DFT results

r²SCAN+rVV10 predicts that the reaction AlMe2(OiPr) → AlMe(OiPr)* + Me* (AlMe2(OiPr) = isopropoxodimethylaluminium) at a full inhibitor layer of (dimethylamino)trimethylsilane (bound by SiMe3(NMe2) → SiC5H14N* + ½ H2; 1.9 per nm²), less one molecule per cell, on bare Ru(0001) surface (surface cell area 1.57 nm²) (remark: not checked against measurements) has a reaction energy (from the separated reactants to the adsorbed products) of -2.93 eV.